Simulation summary

| compound | system | method | remark | result |
|---|---|---|---|---|
| Ge(111), with one H on each top Ge atom | ordered monolayer of the alkene C14H28 (Ge-H* + R-CH=CH2 → Ge-CH2CH2R*, R = dodecyl), 4.81 molecules per nm², 2 per cell | optB88-vdW on rev-vdW-DF2 geometries | not checked against measurements | reaction energy per molecule (from the uncoated surface and the gas, negative if favourable) -2.76 eV |
| pristine (111) facet of Ag | ordered monolayer of the phosphonic acid C11H25O3P (R-PO(OH)2 → RPO3H* + ½ H2, R = undecyl), molecular coverage 3.97 nm⁻², 2 per periodic cell | r2SCAN+rVV10 on rev-vdW-DF2 geometries | not checked against measurements | reaction energy per molecule (from the uncoated surface and the gas, negative if favourable) -2.24 eV; work function of the uncoated surface 4.55 eV |
| pristine (110) facet of W | ordered monolayer of the carboxylic acid C12H24O3 (R-COOH → RCOO* + ½ H2, R = 11-hydroxyundecyl), molecular coverage 4.72 nm⁻², 1 per periodic cell | rev-vdW-DF2 | not checked against measurements; a carboxylate has bent over, and binds through its carbon too | reaction energy per molecule (from the uncoated surface and the gas, negative if favourable) -3.16 eV; reaction energy per area (from the uncoated surface and the gas, negative if favourable) -14.9 eV/nm² |
| bare tetragonal SrTiO3(001), TiO2-ended | ordered monolayer of the alcohol C18H38O (R-OH → RO* + H*, R = octadecyl, H* on a surface anion), molecular coverage 4.95 nm⁻², 3 per periodic cell | BEEF-vdW on rev-vdW-DF2 geometries | not checked against measurements; protons moved, so the layer isn't quite the equation's product | reaction energy per molecule (from the uncoated surface and the gas, negative if favourable) -2.26 eV |
| uncoated NiAl(110) substrate | ordered monolayer of the carboxylic acid C7H5F9O2 (R-COOH → RCOO* + ½ H2, R = 1H,1H,2H,2H-perfluorohexyl), molecular coverage 2.47 nm⁻², 2 per periodic cell | optB88-vdW on rev-vdW-DF2 geometries | not checked against measurements | reaction energy per molecule (from the uncoated surface and the gas, negative if favourable) -2.22 eV |
| pristine (111) facet of Al | ordered monolayer of the phosphonic acid C6H7O3P (R-PO(OH)2 → RPO3H* + ½ H2, R = phenyl), molecular coverage 3.63 nm⁻², 1 per periodic cell | r2SCAN+rVV10 on rev-vdW-DF2 geometries | not checked against measurements; a thicker slab binds a little more weakly | reaction energy per molecule (from the uncoated surface and the gas, negative if favourable) -2.85 eV |
| pristine (110) facet of Ta | ordered monolayer of the sulfonic acid C8H18O3S (R-SO3H → RSO3* + ½ H2, R = octyl), molecular coverage 3.72 nm⁻², 2 per periodic cell | rev-vdW-DF2 | not checked against measurements | reaction energy per molecule (from the uncoated surface and the gas, negative if favourable) -3.06 eV; reaction energy per area (from the uncoated surface and the gas, negative if favourable) -11.4 eV/nm²; work function of the uncoated surface 5.06 eV |
| pristine (0001) facet of Ru | ordered monolayer of the carboxylic acid C12H25NO2 (R-COOH → RCOO* + ½ H2, R = 11-aminoundecyl), molecular coverage 4.54 nm⁻², 2 per periodic cell | BEEF-vdW on rev-vdW-DF2 geometries | not checked against measurements | reaction energy per molecule (from the uncoated surface and the gas, negative if favourable) -1.70 eV; work function of the uncoated surface 5.23 eV |
| bare m-WO$_{3}$(001) surface | ordered monolayer of the carboxylic acid C8H8O2 (R-COOH → RCOO* + H*, R = benzyl, H* on a surface anion), molecular coverage 3.69 nm⁻², 2 per periodic cell | BEEF-vdW on rev-vdW-DF2 geometries | not checked against measurements; protons moved, so the layer isn't quite the equation's product | reaction energy per molecule (from the uncoated surface and the gas, negative if favourable) -1.16 eV |
| uncoated GaN(10$\bar{1}$0) substrate | ordered monolayer of the sulfonic acid C4H10O3S (R-SO3H → RSO3* + H*, R = butyl, H* on a surface anion), molecular coverage 4.06 nm⁻², 2 per periodic cell | BEEF-vdW on rev-vdW-DF2 geometries | not checked against measurements | reaction energy per molecule (from the uncoated surface and the gas, negative if favourable) -3.48 eV |
| uncoated TiC(100) substrate | ordered monolayer of the carboxylic acid C13H26O2 (R-COOH → RCOO* + ½ H2, R = dodecyl), molecular coverage 3.57 nm⁻², 1 per periodic cell | r2SCAN+rVV10 on rev-vdW-DF2 geometries | not checked against measurements | reaction energy per molecule (from the uncoated surface and the gas, negative if favourable) -2.02 eV; work function of the uncoated surface 4.56 eV |
| bare ZnO(10$\bar{1}$0) in the wurtzite structure | ordered monolayer of the sulfonic acid C4H10O3S (R-SO3H → RSO3* + H*, R = butyl, H* on a surface anion), molecular coverage 2.98 nm⁻², 1 per periodic cell | rev-vdW-DF2 | not checked against measurements | reaction energy per molecule (from the uncoated surface and the gas, negative if favourable) -3.05 eV; reaction energy per area (from the uncoated surface and the gas, negative if favourable) -9.1 eV/nm² |
| clean rutile SnO$_{2}$(110) | ordered monolayer of the phosphonic acid C6H7O3P (R-PO(OH)2 → RPO3H* + H*, R = phenyl, H* on a surface anion), molecular coverage 2.33 nm⁻², 1 per periodic cell | rev-vdW-DF2 | not checked against measurements; sensitive to the slab's thickness; protons moved, so the layer isn't quite the equation's product | reaction energy per molecule (from the uncoated surface and the gas, negative if favourable) -3.90 eV; reaction energy per area (from the uncoated surface and the gas, negative if favourable) -9.1 eV/nm² |
| pristine (0001) facet of Re | ordered monolayer of the thiol C12H26S (R-SH → RS* + ½ H2, R = dodecyl), molecular coverage 4.36 nm⁻², 2 per periodic cell | rev-vdW-DF2 | not checked against measurements | reaction energy per molecule (from the uncoated surface and the gas, negative if favourable) -3.04 eV; reaction energy per area (from the uncoated surface and the gas, negative if favourable) -13.2 eV/nm²; work function of the uncoated surface 5.29 eV |
| bare Rh(111) | ordered monolayer of the phosphonic acid C12H27O3P (R-PO(OH)2 → RPO3* + H2, R = dodecyl), 4.02 molecules per nm², 1 per cell | BEEF-vdW on rev-vdW-DF2 geometries | not checked against measurements | reaction energy per molecule (from the uncoated surface and the gas, negative if favourable) -1.11 eV; work function of the uncoated surface 5.36 eV |
| TiO$_{2}$(101) (anatase, clean surface) | ordered monolayer of the carboxylic acid C13H23F3O2 (R-COOH → RCOO* + H*, R = 12,12,12-trifluorododecyl, H* on a surface anion), molecular coverage 2.58 nm⁻², 1 per periodic cell | rev-vdW-DF2 | not checked against measurements | reaction energy per molecule (from the uncoated surface and the gas, negative if favourable) -2.22 eV; reaction energy per area (from the uncoated surface and the gas, negative if favourable) -5.7 eV/nm² |
| bare Cu(100) | ordered monolayer of C6H6O (R-OH → RO* + ½ H2, R = phenyl), 3.94 molecules per nm², 2 per cell | rev-vdW-DF2 | not checked against measurements | reaction energy per molecule (from the uncoated surface and the gas, negative if favourable) -0.81 eV; reaction energy per area (from the uncoated surface and the gas, negative if favourable) -3.2 eV/nm²; work function of the uncoated surface 4.82 eV |
| bare m-HfO$_{2}$(001) surface | ordered monolayer of the phosphonic acid C11H23O3P (R-PO(OH)2 → RPO3H* + H*, R = undec-10-enyl, H* on a surface anion), molecular coverage 2.53 nm⁻², 2 per periodic cell | rev-vdW-DF2 | not checked against measurements; the surface may rebuild to a lower form; protons moved, so the layer isn't quite the equation's product; includes a rearrangement of the surface | reaction energy per molecule (from the uncoated surface and the gas, negative if favourable) -4.45 eV; reaction energy per area (from the uncoated surface and the gas, negative if favourable) -11.3 eV/nm² |
| pristine (111) facet of Au | ordered monolayer of the carboxylic acid C7H6O2 (R-COOH → RCOO* + ½ H2, R = phenyl), molecular coverage 4.58 nm⁻², 2 per periodic cell | rev-vdW-DF2 | not checked against measurements; without the herringbone reconstruction | reaction energy per molecule (from the uncoated surface and the gas, negative if favourable) -0.11 eV; reaction energy per area (from the uncoated surface and the gas, negative if favourable) -0.5 eV/nm²; work function of the uncoated surface 5.48 eV |
| pristine (0001) facet of Co | ordered monolayer of the carboxylic acid C19H38O2 (R-COOH → RCOO* + ½ H2, R = octadecyl), molecular coverage 4.76 nm⁻², 1 per periodic cell | rev-vdW-DF2 | not checked against measurements | reaction energy per molecule (from the uncoated surface and the gas, negative if favourable) -2.48 eV; reaction energy per area (from the uncoated surface and the gas, negative if favourable) -11.8 eV/nm²; work function of the uncoated surface 5.23 eV |
| uncoated MgO(100) substrate | ordered monolayer of the alcohol C12H26O (R-OH → RO* + H*, R = dodecyl, H* on a surface anion), molecular coverage 3.25 nm⁻², 2 per periodic cell | BEEF-vdW on rev-vdW-DF2 geometries | not checked against measurements; protons moved, so the layer isn't quite the equation's product | reaction energy per molecule (from the uncoated surface and the gas, negative if favourable) -1.26 eV |
| pristine (111) facet of Ir | ordered monolayer of the phosphonic acid C18H39O3P (R-PO(OH)2 → RPO3H* + ½ H2, R = octadecyl), molecular coverage 5.24 nm⁻², 1 per periodic cell | optB88-vdW on rev-vdW-DF2 geometries | not checked against measurements; a thicker slab probably binds a little more strongly | reaction energy per molecule (from the uncoated surface and the gas, negative if favourable) -3.27 eV |
| uncoated TiN(100) substrate | ordered monolayer of the carboxylic acid C7HF5O2 (R-COOH → RCOO* + ½ H2, R = pentafluorophenyl), molecular coverage 3.74 nm⁻², 2 per periodic cell | rev-vdW-DF2 | not checked against measurements | reaction energy per molecule (from the uncoated surface and the gas, negative if favourable) -2.75 eV; reaction energy per area (from the uncoated surface and the gas, negative if favourable) -10.3 eV/nm²; work function of the uncoated surface 3.19 eV |
| uncoated AlN(10$\bar{1}$0) substrate | ordered monolayer of the amine C18H39N (R-NH2 → RNH2*, R = octadecyl), molecular coverage 4.32 nm⁻², 2 per periodic cell | BEEF-vdW on rev-vdW-DF2 geometries | not checked against measurements; protons moved, so the layer isn't quite the equation's product | reaction energy per molecule (from the uncoated surface and the gas, negative if favourable) -3.22 eV |
| Si(111), with one OH on each top Si atom | ordered monolayer of the aminosilane C16H37NSi (O-H* + R-SiMe2(NMe2) → O-SiMe2R* + HNMe2, R = dodecyl), 2.23 molecules per nm², 2 per cell | BEEF-vdW on rev-vdW-DF2 geometries | not checked against measurements | reaction energy per molecule (from the uncoated surface and the gas, negative if favourable) -1.36 eV |
| clean Ta-terminated θ-TaN(0001) | ordered monolayer of the amine C10H6F17N (R-NH2 → RNH2*, R = 1H,1H,2H,2H-perfluorodecyl), molecular coverage 3.84 nm⁻², 2 per periodic cell | BEEF-vdW on rev-vdW-DF2 geometries | not checked against measurements; the uncoated surface has a lower, rebuilt form | reaction energy per molecule (from the uncoated surface and the gas, negative if favourable) -1.81 eV |
| pristine (111) facet of Ni | ordered monolayer of the phosphonic acid C2H7O3P (R-PO(OH)2 → RPO3H* + ½ H2, R = ethyl), molecular coverage 3.85 nm⁻², 1 per periodic cell | rev-vdW-DF2 | not checked against measurements | reaction energy per molecule (from the uncoated surface and the gas, negative if favourable) -1.52 eV; reaction energy per area (from the uncoated surface and the gas, negative if favourable) -5.8 eV/nm²; work function of the uncoated surface 5.37 eV |
| pristine (111) facet of Pt | ordered monolayer of the carboxylic acid C9H18O2 (R-COOH → RCOO* + ½ H2, R = octyl), molecular coverage 5 nm⁻², 1 per periodic cell | rev-vdW-DF2 | not checked against measurements | reaction energy per molecule (from the uncoated surface and the gas, negative if favourable) -0.83 eV; reaction energy per area (from the uncoated surface and the gas, negative if favourable) -4.2 eV/nm²; work function of the uncoated surface 5.99 eV |
| uncoated RuAl(110) substrate | ordered monolayer of the sulfonic acid C10H5F17O3S (R-SO3H → RSO3* + ½ H2, R = 1H,1H,2H,2H-perfluorodecyl), molecular coverage 2.66 nm⁻², 1 per periodic cell | optB88-vdW on rev-vdW-DF2 geometries | not checked against measurements; r2SCAN+rVV10's magnetism here may be an artefact | reaction energy per molecule (from the uncoated surface and the gas, negative if favourable) -2.86 eV |
| pristine (111) facet of Pd | ordered monolayer of the thiol C4H10S (R-SH → RS* + ½ H2, R = butyl), molecular coverage 4.36 nm⁻², 2 per periodic cell | BEEF-vdW on rev-vdW-DF2 geometries | not checked against measurements; r2SCAN+rVV10's magnetism here may be an artefact | reaction energy per molecule (from the uncoated surface and the gas, negative if favourable) -1.22 eV; work function of the uncoated surface 5.47 eV |
| bare α-Al$_{2}$O$_{3}$(1$\bar{1}$02) slab | ordered monolayer of the amine C4H11N (R-NH2 → RNH2*, R = butyl), molecular coverage 4.11 nm⁻², 1 per periodic cell | rev-vdW-DF2 | not checked against measurements | reaction energy per molecule (from the uncoated surface and the gas, negative if favourable) -1.98 eV; reaction energy per area (from the uncoated surface and the gas, negative if favourable) -8.1 eV/nm² |